{"compound": "71.8SiO2–16B2O3–6.4P2O5–5.8Li2O glass (mol%)", "method": "r2SCAN+rVV10", "remark": "a learned potential made the glass; the cells have voids", "electronic dielectric constant εel": 2.18, "static dielectric constant ε0": 4.30}
{"compound": "Zn20Sn20O60 glass", "system": "Zr replacing Sn, mean over sites", "method": "r2SCAN", "remark": "the same calculation in HSE06 failed its lab check; a learned potential made the glass", "(0/+1) level relative to the valence band maximum [eV]": -0.16}
{"compound": "Ni51Ta49 glass", "method": "r2SCAN", "remark": "a learned potential made the glass; this method failed its lab check", "total thermal conductivity at 100 K [W/m·K]": 1.97, "total thermal conductivity at 150 K [W/m·K]": 2.80, "total thermal conductivity at 200 K [W/m·K]": 3.60, "total thermal conductivity at 250 K [W/m·K]": 4.40, "total thermal conductivity at 400 K [W/m·K]": 6.78, "total thermal conductivity at 500 K [W/m·K]": 8.37}
{"compound": "amorphous Al29Zr29La25Hf17 oxide", "method": "r2SCAN with HSE06's shift", "remark": "a learned potential made the glass", "computed optical band gap Eg from the Tauc plot [eV]": 5.360, "real part of the refractive index at 633 nm": 2.005}